DFT results

## L12 TiAl3 (Pm-3m)
r²SCAN results
ħω_p: 6.0 eV
v_F,rms: 0.64 ×10⁶ m/s
electron–phonon coupling-weighted log-average phonon energy ħω_log: 29 meV
λ-weighted rms phonon frequency √⟨ω²⟩: 31 meV
product λ⟨ω²⟩ of electron-phonon coupling strength and mean-square phonon energy: 320 meV²
phonon energy at which the cumulative electron-phonon coupling λ(ω) reaches half its total: 30 meV

## orthorhombic Ta2C (No. 58)
PBEsol + SOC results
ħω_p: 2.5 eV
v_F,rms: 0.37 ×10⁶ m/s
N_↑(E_F) + N_↓(E_F): 0.24 per eV per atom
total e–ph coupling constant: 0.21
electron–phonon transport coupling constant λ_tr: 0.22
λ_tr-weighted median phonon energy: 19 meV

## ScCoC2 (P4/nmm)
r²SCAN results
Drude plasma frequency in the a direction: 2.5 eV
c-axis plasma frequency: 3.3 eV

## BaCa2Ag2Sn2 (R-3m)
PBEsol + SOC results
Drude plasma frequency in the a direction: 1.6 eV
c-axis plasma frequency: 1.6 eV